DFT results

r2SCAN+rVV10 gives a WC(10-10)/SrHfO3(010) stack a shortest interatomic distance across the interface of 2.26 Å and an interface dipole potential of 1.34 eV.

r2SCAN+rVV10 gives Fm-3m CaO(100) on R-3m RbTmO2(0001) a work of separation of 0.164 J/m2, a shortest interatomic distance across the interface of 3.58 Å and an interface dipole potential of 0.198 eV.